DFT results

We ran GGA-PBEsol on BeHgMg2S4 [R3m, no. 160] and found that its min. optical phonon freq. at Γ (imag. as negative) is 27.26 cm-1. We ran GGA-PBEsol on CuAs3O8 [C2/m] and found that its min. optical phonon freq. at Γ (imag. as negative) is 17.17 cm-1. We ran GGA-PBEsol on Cu2GeS2Se [Imm2, no. 44] (biaxially strained by +1% in the (001) plane, cell otherwise fixed) and found that its min. optical phonon freq. at Γ (imag. as negative) is 68.84 cm-1. When Sr2MnTeO6 [I4/m] is calculated with PET-OMat-S (machine-learned potential) (remark: not the ground state), the min. optical phonon freq. at Γ (imag. as negative) is -59.91 cm-1. We ran r2SCAN meta-GGA on Y3SbBi2 [P-3m1] and found that its min. optical phonon freq. at Γ (imag. as negative) is 70.00 cm-1. We ran GGA-PBEsol on AsLa2Te [R-3m, no. 166] and found that its min. optical phonon freq. at Γ (imag. as negative) is 101.8 cm-1. We ran r2SCAN+D3(BJ)-ATM on Li2ScGaS4 [I-4] and found that its min. optical phonon freq. at Γ (imag. as negative) is 113.0 cm-1, its one-third of the trace of the high-frequency dielectric tensor is 4.514, its static refractive index n(0) averaged over directions is 2.125 and its optical anisotropy Δn (ne − no) is 0.065. We ran GGA-PBEsol on Cl3K2Tl [Immm, no. 71] (+1.5% equibiaxial strain in (100)) and found that its min. optical phonon freq. at Γ (imag. as negative) is 45.79 cm-1. When C2HfSi [Pmc2_1, no. 26] is calculated with SevenNet-0 (machine-learned potential), the min. optical phonon freq. at Γ (imag. as negative) is 74.99 cm-1. We ran CAM-B3LYP+SOC on ordered Al1.5Ga0.5SbBi [Fmm2, no. 42] (-1% uniaxial deformation along [010]) and found that its min. optical phonon freq. at Γ (imag. as negative) is 65.62 cm-1. When calcium peroxide [Immm, no. 71] (under an applied pressure of 2.5 GPa) is calculated with GGA-PBEsol, the min. optical phonon freq. at Γ (imag. as negative) is 232.6 cm-1, the lattice thermal conductivity at 300 K, averaged over x, y and z is 12.06 W/mK and the mean κ_lat of the monoisotopic crystal at T = 300 K is 12.16 W/mK. When CuZn6Zr2 [P6/mmm, no. 191] is calculated with GGA-PBEsol, the min. optical phonon freq. at Γ (imag. as negative) is 57.83 cm-1, the 300 K lattice-scattering resistivity in the basal plane is 50.18 micro-ohm cm, the ρc (phonon-limited, 300 K) is 17.96 micro-ohm cm, the λ is 0.578 and the electron mean free path at 300 K is 4.617 nm. We ran vdW-DF3-opt1 on SrMgO2 [P3121] and found that its min. optical phonon freq. at Γ (imag. as negative) is 56.65 cm-1. When Rb4HFBr2 [P2/m] is calculated with GGA-PBEsol, the min. optical phonon freq. at Γ (imag. as negative) is 38.14 cm-1, the one-third of the trace of the high-frequency dielectric tensor is 2.626 and the static refractive index n(0) averaged over directions is 1.620. We ran r2SCAN+rVV10 on NbSn2Te6 [C2/m, no. 12] and found that its min. optical phonon freq. at Γ (imag. as negative) is -76.83 cm-1. When Pt4Sb4Zr3 [I-42m, no. 121] is calculated with GGA-PBEsol, the min. optical phonon freq. at Γ (imag. as negative) is 90.04 cm-1, the one-third of the trace of the high-frequency dielectric tensor is 17.18, the lattice thermal conductivity at 300 K, averaged over x, y and z is 8.570 W/mK, the κL (⊥ c, 300 K) is 8.797 W/mK, the κL along the c axis at 300 K is 8.115 W/mK and the mean κ_lat of the monoisotopic crystal at T = 300 K is 8.651 W/mK.